crystal & case & method & remark & result \\
\hline
gaseous ZnEt2(NHMe2) & name: (dimethylamine)diethylzinc & G0W0@ωB97X-D3(BJ)//ωB97X-D3(BJ) & not checked against measurements & ionization energy of occupied level 14, counted from the highest, degenerate levels grouped 15.2 eV; ionization energy of occupied level 15, counted from the highest, degenerate levels grouped 15.4 eV; ionization energy of occupied level 16, counted from the highest, degenerate levels grouped 15.9 eV; ionization energy of occupied level 17, counted from the highest, degenerate levels grouped 16.5 eV; ionization energy of occupied level 18, counted from the highest, degenerate levels grouped 17.6 eV; ionization energy of occupied level 19, counted from the highest, degenerate levels grouped 19.2 eV \\
gaseous InCl3(NCMe) & name: (acetonitrile)trichloroindium & G0W0@ωB97X-D3(BJ)//ωB97X-D3(BJ) & not checked against measurements & ionization energy of occupied level 14, counted from the highest, degenerate levels grouped 26.7 eV; ionization energy of occupied level 15, counted from the highest, degenerate levels grouped 30.8 eV \\
gaseous TeMe(OtBu) & name: (tert-butoxo)(methyl)tellurium & G0W0@ωB97X-D3(BJ)//ωB97X-D3(BJ) & not checked against measurements & ionization energy of occupied level 14, counted from the highest, degenerate levels grouped 22.4 eV; ionization energy of occupied level 15, counted from the highest, degenerate levels grouped 23.0 eV; ionization energy of occupied level 16, counted from the highest, degenerate levels grouped 24.9 eV; ionization energy of occupied level 17, counted from the highest, degenerate levels grouped 30.2 eV \\